aqueous Si-N bond scission in Si(NH2)3-NHSiF3 (a cluster representing silicon nitride) by HF in the presence of H3O⁺, 3 further explicit waters, etchant at 1 mol/L, its parts already together, associative path
functional: ωB97M-V/C-PCM//B3LYP-D4
remark: this method missed its lab check; the change with temperature is unreliable; probably overstates the barrier, as another protonated group would leave first; ωB97M-V's Si-N barriers are far below those from measured etch rates
base-10 logarithm of the per-bond Eyring rate in s⁻¹ at 80 °C and a pre-associated etchant concentration of 1 mol L⁻¹: -1.2

aqueous cleavage of the Si-O bond of SiH(OH)2-OSiH3 (a cluster model of hydrogen silsesquioxane) by acid hydrolysis with H3O⁺, 3 further explicit waters, etchant at 1 mol/L, associative path
functional: LC-ωPBE-D3(BJ)/SMD//B3LYP-D4
remark: this method missed its lab check; the change with temperature is unreliable; probably too high, as the hydronium must stay beside the bond
log10 of the pseudo-first-order Eyring rate constant per bond in s⁻¹ at 80 °C and 1 mol/L etchant: -1.4
log10 of the pseudo-first-order Eyring rate constant per bond in s⁻¹ at 160 °C and 1 mol/L etchant: -0.6

the aqueous oxidation of the Si-Si bond of Si(SiH3)2(OH)-SiH3 (a cluster model of silicon) by HO2⁻, no further explicit waters, etchant at 1 mol/L, multistep oxidation
functional: PBE0-D3(BJ)/SMD//B3LYP-D4
remark: this method missed its lab check; the change with temperature is unreliable; with so few waters the separated reactants lie too high, so the etchant seems too reactive
log10 of the pseudo-first-order Eyring rate constant per bond in s⁻¹ at 80 °C and 1 mol/L etchant: 5.3

aqueous-phase OH⁻ attack cleaving the Ge–N linkage of the Ge(OH)3-NHGe(OH)3 cluster representing an oxidized germanium nitride surface, 3 further explicit waters, etchant at 1 mol/L, associative path
functional: PBE0-D3(BJ)/SMD//B3LYP-D4
remark: this method missed its lab check; the change with temperature is unreliable
log10 of the pseudo-first-order Eyring rate constant per bond in s⁻¹ at 80 °C and 1 mol/L etchant: 9.1

the aqueous cleavage of the Si-N bond of Si(NHSiH3)2(OH)-NHSiH3 (a cluster model of silicon nitride) by two HF, 3 further explicit waters, etchant at 1 mol/L, its parts already together, associative path
functional: r2SCAN-D4/SMD//B3LYP-D4
remark: this method missed its lab check; the change with temperature is unreliable; ωB97M-V's Si-N barriers are far below those from measured etch rates
base-10 logarithm of the per-bond Eyring rate in s⁻¹ at 80 °C and a pre-associated etchant concentration of 1 mol L⁻¹: 5.3

the aqueous cleavage of the Si-O bond of Si(OH)2F-OSi(OH)3 (a cluster model of SiO2) by OH⁻, 3 further explicit waters, etchant at 1 mol/L, associative path
functional: r2SCAN-D4/SMD//B3LYP-D4
remark: this method missed its lab check; the change with temperature is unreliable
log10 of the pseudo-first-order Eyring rate constant per bond in s⁻¹ at 80 °C and 1 mol/L etchant: 6.6

wet-etch step in which aqueous OH⁻ breaks the Si-H bond of SiGe (modeled as the cluster Si(GeH3)2F-H), 3 further explicit waters, etchant at 1 mol/L, associative path
functional: LC-ωPBE-D3(BJ)/SMD//B3LYP-D4
remark: this method missed its lab check; the change with temperature is unreliable
log10 of the pseudo-first-order Eyring rate constant per bond in s⁻¹ at 80 °C and 1 mol/L etchant: 4.4

the aqueous cleavage of the Sc-N bond of Sc(OH)2(H2O)-NHSc(OH)2(H2O) (a cluster model of ScN) by H2O2 (keeping its O-O bond), 3 further explicit waters, etchant at 1 mol/L, a path on which the metal first binds the new group
functional: LC-ωPBE-D3(BJ)/SMD//B3LYP-D4
remark: this method missed its lab check; the change with temperature is unreliable; the metal has fewer neighbors than in many solids, so may react far more easily than its film; the metal may hold too few waters; ωB97M-V's barriers on metals are below measured ones; forms with a further bridge, which can be much lower, were left out
log10 of the pseudo-first-order Eyring rate constant per bond in s⁻¹ at 80 °C and 1 mol/L etchant: 4.1

aqueous cleavage of the In-O bond of In(OH)2(H2O)-OSn(OH)3 (a cluster model of an oxide of In, Ga, Zn or Sn, such as IGZO or ITO) by H3PO4, 3 further explicit waters, etchant at 1 mol/L, a path on which the metal first binds the new group
functional: r2SCAN-D4/SMD//B3LYP-D4
remark: this method missed its lab check; the change with temperature is unreliable; the metal has fewer neighbors than in many solids, so may react far more easily than its film; the metal may hold too few waters; ωB97M-V's barriers on metals are below measured ones; forms with a further bridge, which can be much lower, were left out
log10 of the pseudo-first-order Eyring rate constant per bond in s⁻¹ at 80 °C and 1 mol/L etchant: 7.0
log10 of the pseudo-first-order Eyring rate constant per bond in s⁻¹ at 160 °C and 1 mol/L etchant: 8.0

the aqueous cleavage of the Si-C bond of Si(OH)3-CH3 (a cluster model of a low-k organosilicate) by HF, 3 further explicit waters, etchant at 1 mol/L, associative path
functional: r2SCAN-D4/SMD//B3LYP-D4
remark: this method missed its lab check; the change with temperature is unreliable
log10 of the pseudo-first-order Eyring rate constant per bond in s⁻¹ at 80 °C and 1 mol/L etchant: -10.2

aqueous cleavage of the Si-H bond of Si(BH3⁻)(SiH3)(OH)-H (a cluster model of silicon with boron) by F⁻, 3 further explicit waters, etchant at 1 mol/L, associative path
functional: r2SCAN-D4/SMD//B3LYP-D4
remark: this method missed its lab check; the change with temperature is unreliable; continuum solvation is poor at so high a charge
log10 of the pseudo-first-order Eyring rate constant per bond in s⁻¹ at 80 °C and 1 mol/L etchant: -4.0

aqueous Ge-Si scission with F⁻ as the etching species (GeH2(SiH3)-SiH3 cluster for SiGe), 3 further explicit waters, etchant at 1 mol/L, direct path with no adduct
functional: PBE0-D3(BJ)/SMD//B3LYP-D4
remark: this method missed its lab check; the change with temperature is unreliable; ωB97M-V's barriers for Ge and SiGe are far above those from measured etch rates
log10 of the pseudo-first-order Eyring rate constant per bond in s⁻¹ at 80 °C and 1 mol/L etchant: -14.3